First-principles data

At the optB86b-vdW level, CaRhFeAsP (space group C2) (remark: doubtful: it includes the strain energy of another functional's geometry) shows an energy relative to the composition-weighted average of CaRhFeP₂ and CaRhFeAs₂ in their I4̄m2 forms of -0.991 meV per atom.